Formula & Symmetry & Case & Method & Remark & Formation energy [eV per atom] \\
\hline
BaIn6Pb2 & P4/mmm, No. 123 & - & r2SCAN meta-GGA & - & -0.18 \\
ZrMoWN3 & Imm2, No. 44 & - & HSE06 hybrid DFT & doubtful: it includes the strain energy of another functional's geometry & -0.43 \\
Mo6PtNi2 & P-3m1 & - & HSE06 hybrid DFT & - & 0.32 \\
WVS2Se2 & P3m1, No. 156 & - & MACE-MPA-0 (machine-learned potential) & doubtful: it includes the strain energy of another functional's geometry & -0.58 \\
ScFeC2 & Amm2 & - & MACE-MPA-0 (machine-learned potential) & - & -0.33 \\
La2Ni17 & R-3m, No. 166 & - & DFT (PBEsol) & - & -0.14 \\
BaAu2BiSb & P21/m & - & r2SCAN meta-GGA & - & -0.66 \\
TiSnSSe3 & - & two-dimensional crystal & DFT-LDA & doubtful: it includes the strain energy of another functional's geometry & -0.66 \\
MgCoNi3O8 & R-3m, No. 166 & - & DFT (PBEsol) & - & -1.15 \\
Ti2ZrMoSe8 & P2/m, No. 10 & - & SevenNet-l3i5 (machine-learned potential) & doubtful: it includes the strain energy of another functional's geometry & -0.99 \\
K2PdHg2Cl8 & C2/m, No. 12 & - & SevenNet-l3i5 (machine-learned potential) & - & -1.07 \\
La2MnRu3As4 & P-4m2 & - & SOGGA & doubtful: it includes the strain energy of another functional's geometry & -0.66 \\